* Bi adatom on Ru(101̄0): transition-state theory on PBEsol (remark: the same calculation in r2SCAN+rVV10 missed its lab check on barriers) rate constant k_hop(25 °C) per path, easiest direction 7.4e+07 s⁻¹, rate constant k_hop(100 °C) per path, easiest direction 6.4e+08 s⁻¹, rate constant k_hop(250 °C) per path, easiest direction 7.5e+09 s⁻¹, rate constant k_hop(400 °C) per path, easiest direction 2.9e+10 s⁻¹
* amorphous In-Ga-Zn oxide (In:Ga:Zn = 3:1:1), O atom (bonded to 4 In; 2.99 Å from the defect) at an O vacancy holding one H (charge +1; as H on metal; the missing O was bonded to 3 In and 1 Zn; nearest metals In at 2.1 Å, In at 2.2 Å, Zn at 2.2 Å, In at 2.4 Å and Ga at 2.9 Å): HSE06 on r2SCAN geometries (remark: such values missed their lab check; a learned potential made the glass) ¹⁷O quadrupolar coupling constant C_Q 3.79 MHz
* reaction H2* → 2 H* on Si-terminated IrSi(011) (axes b < a < c) precovered with 8.9 Cl per nm², slab cell with a surface area of 1.57 nm²: r2SCAN+rVV10//rev-vdW-DF2 (remark: not checked against measurements) ΔrE for separately adsorbed species -1.37 eV
* wurtzite AlN (P63mc), Zn on Al's site next to interstitial H, charge -1, spin 1/2, about Cs symmetry, nucleus: Al with 4 N at 1.88 to 1.91 Å and 1 H at 1.96 Å, 1.96 Å from the atom with the most spin, mean of 2 alike: DD-PBE0 on HSE06 geometries (remark: this charge is never the stable one; the isotropic part lacks core polarization) ²⁷Al isotropic hyperfine coupling constant -15.0 MHz, ²⁷Al dipolar hyperfine coupling b (A∥ = a_iso + 2b) 1.54 MHz
* bare monoclinic ZrO2(-111), Cl atom (in Cl3Ge; bonded to Ge) of reacted GeCl4 (split into Cl3Ge (on O and Zr) and Cl (on Zr)), coverage 0.75 per nm²: PBEsol ΔSCF on r2SCAN+rVV10 geometries (remark: not checked against measurements; other products may be lower) EB(Cl 2p3/2) − EB(Cl 2p3/2, Cl bonded to Ge in GeCl₄ gas) -1.07 eV
* amorphous oxide with a metal composition of In:Ga:Zn = 10:1:1, In atom (bonded to 5 O; 3.96 Å from the defect) at an O vacancy (charge 0; the missing O was bonded to 3 In and 1 Zn; nearest metals In at 2.1 Å, In at 2.1 Å, Zn at 2.6 Å, In at 2.9 Å and Zn at 3.7 Å): LAK on r2SCAN geometries (remark: such values missed their lab check, which had only other elements; a learned potential made the glass) ¹¹⁵In NQCC (C_Q) 195 MHz
* aqueous conversion of [CeCl2(OH)(H2O)4]⁺ (pentagonal bipyramidal, singlet) to [CeCl2(OH)(H2O)3]⁺ (octahedral, singlet), atom balance closed with H2O(liq): ωB97M-V/SMD//B3LYP-D4 with no outer waters (remark: not checked against measurements) standard free energy change ΔG° at 25 °C 18.6 kJ/mol
* defect complex V_O + 2 H near the heterointerface of a monoclinic HfO₂(001) film on amorphous SiO₂, d = 2.5 Å from interface 1 into m-HfO₂: DFT-HSE06 (remark: one site in one model; the passivant doesn't stay bonded at the defect; its depth differs with its charge) integrated spin density in charge state +4 0.00 Bohr magnetons
* Ti₂AlN (P6₃/mmc), vacancy-mediated migration of Os, Al-site substitutional–vacancy pair, vacancy also on the Al site: DFT-r2SCAN (remark: not checked against measurements; activation energies built on it missed their lab check) migration barrier within the (001) plane 1.15 eV, maximum saddle-point energy of the dopant-moving jumps, with the lowest dopant–vacancy pair as zero 1.15 eV
* a-SiO₂ surface, F surface density 4.1 nm⁻², etch step (*O)3SiF + Cl2(g) → (*O)2SiClF + *OCl (Cl2 breaking the Si-O back bond), starting geometry around one Si atom: Si-F bond of 1.56 Å, Si-O bonds of 1.61, 1.62 and 1.63 Å, in a cell of 1.45 nm²: r2SCAN+rVV10 (remark: one patch of a glass that a learned potential made; one site of one small amorphous model; the surface is metastable, as it has a lower form) QTAIM charge of the reacting Si atom in the transition state 3.30 e, QTAIM charge of the reacting O atom in the transition state -1.26 e
* O_i point defect near the interface of a-Al₂O₃ on a-In₃GaZn₂O₈, 0.3 Å into the amorphous Al2O3 from interface 1, bonded to 3 Al at charge 0, bonded to 3 Al + 1 In at charge -2, Fermi level at the VBM of amorphous In3GaZn2O8, against O2 molecules: DFT-r2SCAN (remark: one site in one model; the defect moves or rebonds away from this site; not checked against measurements) formation energy (q = 0) 0.95 eV
* an interstitial O2 molecule in amorphous Ga-Zn oxide (Ga:Zn = 1:5), mean over sites beside voids: DFT-HSE06 (remark: a learned potential made the glass; not checked against measurements; it may sooner change its charge at most sites; a lower hop is often missed; one hop doesn't show how mobile it is) lowest barrier for an elementary O₂ migration step at charge 0 1.73 eV
* rutile MgF2 (P42/mnm), Bi on Mg's site: r2SCAN with HSE06 band edges (remark: spin-orbit coupling matters here, and is left out; the host's gap may be too narrow) donor level (+1/0) above Ev 6.83 eV, donor ionization energy (+1/0) 2.64 eV, acceptor ionization energy (0/−1) 8.21 eV, acceptor level (0/−1) below Ec 1.26 eV, double acceptor level (−1/−2) above Ev 8.70 eV, double acceptor level (−1/−2) below Ec 0.77 eV
* shorted metal-ferroelectric-metal structure of Pca2_1 ZrO₂(001) with W(110) as top and bottom electrodes, monodomain film of 8 cation layers, body-centered cubic tungsten strained to match it, abrupt interfaces, cubic fluorite as the nonpolar reference: r2SCAN+rVV10 (remark: this method missed its lab check; includes any change in the interface's bonding) change in electron barrier height on polarisation reversal (pointing away from the electrode minus towards it) -0.34 eV, eff. screening length -0.026 Å
* an O vacancy in amorphous In-Ta oxide (In:Ta = 5:1), mean over sites: DFT-r2SCAN (remark: a learned potential made the glass; not checked against measurements; the RPA puts such levels lower in energy; single trapped electrons weren't searched, and may be lower in hybrids; at some sites another trap is over 1 eV lower) (+2/0) level depth below EC, both charge states fixed at one site -0.15 eV
* breakdown of Co(PF₃)₃ already adsorbed on Co/Si-terminated CoSi₂(110) into Co(PF₃)₂* and PF₃*: r2SCAN+rVV10//rev-vdW-DF2 (remark: this method puts whole depositions too far uphill) ΔrE for separately adsorbed species -0.16 eV
* gaseous SeO, name: selenium monoxide: binary-encounter-Bethe (BEB) theory on Hartree-Fock orbitals with an ωB97M-V threshold (remark: this method missed its lab check) peak value of the total electron ionisation cross-section Q_ion 5.03 Å²
* a-GaZnO (Ga:Zn = 1:2), O atom (bonded to 1 Ga and 3 Zn at 1.86 to 2.12 Å), melt-quench model no. 7, without defects: r2SCAN with semicore states (remark: such values missed their lab check; a learned potential made the glass) ¹⁷O quadrupolar coupling constant C_Q -2.77 MHz
* polar orthorhombic Hf₀.₇₅Zr₀.₂₅O₂ (space group 29) with cation-site Gd at 12.5% and compensating O vacancies on 3.12% of the O sublattice, σ = 0, single SQS configuration, Hf₂₁Zr₇Gd₄O₆₂: r2SCAN+rVV10 (remark: not checked against measurements) tr(ε∞)/3 4.69
* amorphous InGaZnO₄ capped with amorphous SiO₂, added Cl atom (bonded to 1 Zn at 2.43 Å and 2 In at 2.72 to 2.75 Å; 2.5 Å into the amorphous InGaZnO4 from the interface) at an O vacancy with added Cl (charge +1; 2.5 Å into the amorphous InGaZnO4 from the interface) in a stack: DFT-HSE06 (remark: one small model of the interface; includes a wider rearrangement of the stack) ground-state Cl partial charge from intrinsic atomic orbitals -0.30 e
* one additional S atom incorporated in an amorphous TiN matrix, single model cell, deepest site, distances to Ti of 2.39, 2.50, 2.53, 2.55, 2.62, 2.71 Å: DFT-r2SCAN (remark: a most stable site has a host atom moved to another place, and a lower one may have been missed; a learned potential made the glass) lowest of the three S vibrational frequencies with host atoms fixed 238 cm^-1, second-highest of the three vibrational frequencies of S in the frozen host 299 cm^-1, ω_max of the three S vibrational modes in the frozen-host approximation 343 cm^-1
* pristine Pd(111), ordered monolayer of the thiol C6H6S (R-SH → RS* + ½ H2, R = phenyl), coverage 4.36 molecules nm⁻², 2 per surface cell: rev-vdW-DF2 (remark: this kind of calculation missed its lab check; r2SCAN+rVV10's magnetism here may be an artefact; such tilts were far too large) average tail tilt angle from the surface normal 29 deg
* amorphous oxide with a metal composition of In:Ga:Zn = 2:3:1, Zn atom (with a share of the trapped electrons; neighbours O at 1.94, 1.99 and 2.00 Å; nearest metal In at 2.82 Å; 3.69 Å from the defect) at interstitial H (charge -1; as a hydroxyl; nearest metals Ga at 2.5 Å, In at 2.7 Å, In at 2.8 Å, In at 3.0 Å and Ga at 3.0 Å): r2SCAN ΔSCF (remark: not checked against measurements; a learned potential made the glass; it may ionize in a larger cell; metals trap two of the electrons, and in HSE06 such forms are almost never as stable as charge +1; without the cell's charged background, about 0.2 eV higher per unit of positive charge) XPS chemical shift ΔEb of the Zn 2p level relative to its mean in the defect-free film -0.44 eV
* tetragonal (P42/nmc) Hf0.5Zr0.5O2 with Sr on 6.25% of the cation sites and Nb on 12.5% of the cation sites, stress-free, one quasi-random Hf13Zr13Nb4Sr2O64 cell: r2SCAN+rVV10 (remark: the tetragonal cell is distorted, and is tetragonal only on average) mass density ρ 7.657 g/cm3, effective frequency of the polar lattice vibrations 234 cm^-1
* Si, Ga–vacancy pair, most stable configuration of each charge state: DFT-HSE06 (remark: the spin is unsure) acceptor ionization energy (0/−1) 0.66 eV, dε(0/-1)/dP, referenced to the VBM -1 meV/GPa, linear pressure coefficient of E_CBM − ε(0/-1) -17 meV/GPa
* Rh₂Si (Pnma), Co₂Si-type, b < a < c, uniaxial tension along [010], all other stress components relaxed: DFT-r2SCAN (remark: past the first instability in r2SCAN) lowest normal-mode frequency of a small supercell at tensile strain ε = 12.5% (centre-of-mass translations omitted, negative for an unstable mode) -1.41 THz, lowest normal-mode frequency of a small supercell at tensile strain ε = 15% (centre-of-mass translations omitted, negative for an unstable mode) -2.28 THz, lowest normal-mode frequency of a small supercell at tensile strain ε = 17.5% (centre-of-mass translations omitted, negative for an unstable mode) -2.90 THz
* underdense amorphous InGaZnO₄ of density 5.53 g/cm³, O atom (neighbours Ga at 1.84 Å (which has 4 O), Zn at 2.05 Å (4 O), Zn at 2.14 Å (4 O), Zn at 2.21 Å (5 O)), pristine, quenched model 5, 1 eV broadening, energies calibrated against the measured ZnO peak: LAK with a full core hole on r2SCAN geometries (remark: such values missed their lab check; a learned potential made the glass) O K-edge onset energy (σ = 0.25 Mb) 531.43 eV, intensity-weighted mean energy of the O K-edge absorption (528–548 eV) 538.25 eV, location of the 1st of 3 maxima in the O K-edge absorption cross-section 534.0 eV, energy position of oxygen K-edge XANES peak 2 of 3 536.4 eV, E_peak (O K-edge absorption, peak 3 of 3) 544.7 eV
* H_i in a-In-W-Zn-O (In:W:Zn = 3:1:2), EF at CBM, ½H₂ as reference state, 155-atom structure no. 3: HISS (remark: a learned potential made the glass; not checked against measurements; includes a lasting rearrangement of the glass) formation energy E_f at the most favorable site for OH with two neighboring trapped electrons at charge -1 -0.65 eV
* B-Nb₂O₅, Ag in an interstitial position, using elemental reference phases for the atomic chemical potentials: r2SCAN with HSE06 band edges (remark: a lower state may be missing; not checked against measurements) formation energy (EF = Eg/2) 1.07 eV, defect charge state q (EF at midgap) 1 e
* Ca₄Ti₃O₁₀ in the Ruddlesden-Popper structure, (001) film at +2% biaxial strain, space group Pc, the ideal Ruddlesden-Popper cell's axes a ≤ b: DFT (LDA) (remark: the same calculation in PBEsol on the r2SCAN+rVV10 structure missed its lab check; the Ruddlesden-Popper cell can't hold tilts that may lower it) ε∞,aa 5.49, b-axis optical permittivity 5.49, optical-frequency dielectric constant for E ∥ c 5.42
* m-HfO₂, pair made of Y at the Hf position and Cu in an interstitial position, charge +1, spin 1/2, about C1 symmetry, nucleus: O with 1 Cu at 1.91 Å, 2 Hf at 2.10 to 2.18 Å and 1 Y at 2.26 Å, 1.91 Å from the atom with the most spin: r2SCAN on HSE06 geometries (remark: in a test radical the isotropic part was over 25% off the all-electron value) ¹⁷O isotropic hyperfine coupling constant -42.8 MHz, electron–nuclear dipolar coupling constant T for ¹⁷O (A∥ = A_iso + 2T) -18.4 MHz
* In₂O₃(111) (bixbyite, hydroxylated, bridging OH: 3.4 nm⁻²), C atom (in C2F3O2; bonded to 2 O and C) of the adsorbed product of the step OH* + CF3COOH → O2CCF3* + H2O, adsorbate coverage of 0.56 per nm²: HSE06 ΔSCF on r2SCAN+rVV10 geometries (remark: its lab check passed, but had no case like this; the product may have lower forms; less sure, as electrons probably drifted into a level that the hole pulls down) EB(C 1s) (adsorbate-free surface E_vac = 0, calibrated to one experimental line) 293.79 eV